Computed values

DFT (LDA) run on TiNbGe2 [Cmmm, #65], (100) slab, 5.4 Å slab finished: work function = 4.15 eV